Within r2SCAN+rVV10, against HSE06's band edges, the Zn_Al defect in Al2 Se1 Te2 (C222₁) is found to have a zinc acceptor ionization energy of 0.55 eV and a depth of the defect's deepest level from the nearer band edge of 0.55 eV.